compound  functional  result
the reaction NH3* + O* → NH2* + OH* on Hf/N-terminated HfN(100)  rev-vdW-DF2  N-H distance in the transition state (breaking bond) 1.31 Å; H-O distance in the transition state (forming bond) 1.24 Å; magnitude of the transition state's imaginary frequency (rigid slab) 948 cm-1; net Bader charge on the adsorbate in the transition state -1.21 e
loss of one H atom from adsorbed CH₂NH₂ to the surface, forming CH₂NH* and H*, on Si-terminated Mo₅Si₃(110)  rev-vdW-DF2  N-H distance in the transition state (breaking bond) 1.45 Å; magnitude of the transition state's imaginary frequency (rigid slab) 1111 cm-1; net Bader charge on the adsorbate in the transition state -0.88 e; zero-point correction to the forward barrier -0.17 eV